Q: What does r²SCAN+rVV10 give for Ni3BiN (space group No. 129)?
A: The formation energy is -0.01 eV per atom.

Task: estimate the DFT-r2SCAN result for inverse Heusler Fe2CoGe.
Answer: formation energy -0.09 eV per atom

Task: estimate the r²SCAN+rVV10 result for FeSnAs (space group No. 11).
Answer: formation energy -0.03 eV per atom

Q: What does r²SCAN+U give for MnVO3-I?
A: The formation energy is -2.33 eV per atom.

Task: estimate the r²SCAN+rVV10 result for Bi2AlO5 (space group P1).
Answer: formation energy -1.89 eV per atom

Q: What does DFT-r2SCAN give for CrFeGe (space group No. 59)?
A: The formation energy is 0.10 eV per atom.

Task: estimate the r²SCAN+U result for CuCo2O3 (space group No. 160).
Answer: formation energy -1.05 eV per atom

Task: estimate the DFT-PBEsol result for Nb3N2 (space group No. 167).
Answer: formation energy -1.16 eV per atom

Task: estimate the DFT-r2SCAN result for K2Pd3Ge (space group No. 166).
Answer: formation energy -0.24 eV per atom

Task: estimate the r²SCAN+rVV10 result for NbNiAs2 (space group No. 62) (spin-unpolarized).
Answer: formation energy -0.40 eV per atom

Task: estimate the DFT-r2SCAN result for Mo7Si3 (space group Cmmm).
Answer: formation energy -0.23 eV per atom

Task: estimate the DFT-r2SCAN result for TiW2Ni (space group No. 47).
Answer: formation energy 0.00 eV per atom